Calculated properties

Cu$_2$C$_3$S$_3$ (P$\bar{1}$, triclinic), neutral vacancy on the copper sublattice, in the copper-rich limit by DFT-r2SCAN → formation energy 0.19 eV
chalcopyrite copper indium telluride, neutral vacancy on the tellurium sublattice, in the tellurium-rich limit by r2SCAN+rVV10 → formation energy 2.24 eV
CdZn$_3$Te$_4$ (I$\bar{4}$2m, tetragonal), neutral vacancy on the tellurium sublattice, in the tellurium-rich limit by r2SCAN+rVV10 → formation energy 3.10 eV
Mn$_2$Pt$_5$Ga (Pbam, orthorhombic), neutral vacancy on the manganese sublattice, in the manganese-rich limit by DFT-r2SCAN → formation energy 2.39 eV
KRhSn (P4/nmm), neutral Sn vacancy, Sn-rich by DFT-r2SCAN → formation energy 3.06 eV
BaAu5Ga3 (Cmcm), neutral Ga vacancy, Ga-rich by DFT-r2SCAN → formation energy 1.05 eV
ilmenite-type NiMnO$_3$, neutral vacancy on the nickel sublattice, in the nickel-rich limit by r2SCAN+U → formation energy 5.07 eV
scandium tungstate (Pbcn, orthorhombic), neutral vacancy on the tungsten sublattice, in the tungsten-rich limit by DFT-r2SCAN → formation energy 13.02 eV
AlSiCN (P3m1), neutral N vacancy, N-rich by DFT-r2SCAN → formation energy 6.29 eV
Sr$_3$CaHf$_4$O$_{12}$ (Pm, monoclinic), neutral vacancy on the oxygen sublattice, in the oxygen-rich limit by DFT-r2SCAN → formation energy 7.12 eV
TaMnIr$_2$ (P4/mmm, tetragonal), neutral vacancy on the manganese sublattice, in the manganese-rich limit by DFT-r2SCAN → formation energy 1.96 eV
AgSbTe (C2/m), neutral Ag vacancy, Ag-rich by r2SCAN+rVV10 → formation energy 0.27 eV
Al$_2$IrO$_6$ (P321, trigonal), neutral vacancy on the oxygen sublattice, in the oxygen-rich limit by DFT-r2SCAN → formation energy 3.13 eV
TaNbC2 (R-3m), neutral C vacancy, C-rich by DFT-r2SCAN → formation energy 0.35 eV
Sc$_4$GeSe$_3$ (I4/mmm, tetragonal), neutral vacancy on the scandium sublattice, in the scandium-rich limit by r2SCAN+rVV10 → formation energy 1.55 eV
Ba$_2$SnTe$_3$ (P$\bar{3}$m1, trigonal), neutral vacancy on the barium sublattice, in the barium-rich limit by r2SCAN+rVV10 → formation energy 5.81 eV
BeGeN$_2$ (Pca2$_1$, orthorhombic), neutral vacancy on the beryllium sublattice, in the beryllium-rich limit by DFT-r2SCAN → formation energy 6.49 eV
Y2NiGa (P21/m), neutral Ga vacancy, Ga-rich by r2SCAN+rVV10 → formation energy 1.94 eV
SrMg$_2$N$_2$ (P$\bar{3}$m1, trigonal), neutral vacancy on the magnesium sublattice, in the magnesium-rich limit by DFT-r2SCAN → formation energy 4.16 eV
RbAuI$_3$ (C2/m, monoclinic), neutral vacancy on the iodine sublattice, in the iodine-rich limit by r2SCAN+rVV10 → formation energy 1.05 eV
Hf$_3$SnO$_8$ (P2, monoclinic), neutral vacancy on the hafnium sublattice, in the hafnium-rich limit by DFT-r2SCAN → formation energy 16.77 eV
AgCuHgSnTe$_4$ (I$\bar{4}$, tetragonal), neutral vacancy on the tellurium sublattice, in the tellurium-rich limit by r2SCAN+rVV10 → formation energy 1.55 eV
In3AsTeSe2 (Cm), neutral In vacancy, In-rich by r2SCAN+rVV10 → formation energy 2.82 eV
CaPtSi (P2$_1$3, cubic), neutral vacancy on the platinum sublattice, in the platinum-rich limit by DFT-r2SCAN → formation energy 2.77 eV
nickel pyrovanadate (P2$_1$/c, monoclinic), neutral vacancy on the oxygen sublattice, in the oxygen-rich limit by r2SCAN+U → formation energy 3.40 eV
GaAlSb$_2$ (P$\bar{4}$m2, tetragonal), neutral vacancy on the aluminum sublattice, in the aluminum-rich limit by r2SCAN+rVV10 → formation energy 2.75 eV
SrGa$_2$As$_2$ (P2/m, monoclinic), neutral vacancy on the gallium sublattice, in the gallium-rich limit by r2SCAN+rVV10 → formation energy 2.15 eV
SrB4O7 (Pmn21), neutral O vacancy, O-rich by DFT-r2SCAN → formation energy 6.30 eV
wurtzite-stannite copper cadmium germanium sulfide, neutral vacancy on the sulfur sublattice, in the sulfur-rich limit by DFT-r2SCAN → formation energy 2.06 eV
TlPrTe2 (R-3m), neutral Tl vacancy, Tl-rich by r2SCAN+rVV10 → formation energy 0.85 eV
SrMg$_2$Ag (Cmcm, orthorhombic), neutral vacancy on the strontium sublattice, in the strontium-rich limit by DFT-r2SCAN → formation energy 2.16 eV
delafossite silver indium oxide, neutral vacancy on the oxygen sublattice, in the oxygen-rich limit by DFT-HSE06 → formation energy 3.23 eV